Task: estimate the HSE06 result for ordered YCd0.5Zn0.5AsO (P-4m2).
Answer: mean atomic volume 18 A^3/atom